Simulation summary

## NiBiSr2O5 (#46)
PBE+U results
volume: 16 Å³/atom

## CdGeS2 (I4/mcm)
SevenNet-0 (machine-learned potential) results
remark: doubtful: it includes the strain energy of another functional's geometry
formation energy: -0.2 eV/atom